Computed values

compound & space group & case & theory & remark & result \\
\hline
alpha-quartz SiO2 & P3221 & Ge on Si's site next to interstitial H, charge +1, C1 symmetry, local vibrational mode: the highest of 2, mainly a stretch of O-H & RPBE at r²SCAN's lattice & rough, as the stretch pulls hard on its neighbours & harmonic wavenumber (72-site cell, one k-point) 3328 cm-1 \\
Si(110) slab with H atoms on the remaining surface sites & - & band of the Ge-H stretch of GeH bonded to Ge and two Si (one mode per cell) at the reacting site before the step Cl* + H* → HCl(g) (at two bonded surface atoms (Ge-Cl and Ge-H)), cell area 1.3 nm² & PBEsol & - & harmonic wavenumber 2016 cm-1 \\